At the PBEsol on r2SCAN+rVV10 geometries level, a substrate-free HfO2 film with a thickness of 6 cation layers, cut parallel to the (100) plane of the polar Pca21 crystal (polar axis c, 1×2 cell, bare, doped with 1 La for Hf and 1 interstitial H per 51 Å² cell, dopants in the outermost cation layer) (remark: the same calculation in r2SCAN+rVV10 missed its lab check; the doped film is only metastable; the doped film is only metastable with the dopants in the middle) shows an energy change on moving La from the middle of the film to the given site (negative if favorable) of -2.568 eV per La.